Calculated properties

Within RPBE, the (001) surface of YIr4B4 [P42/nmc] is found to have an adsorption energy of intact CH4 (RPBE) of -0.22 eV.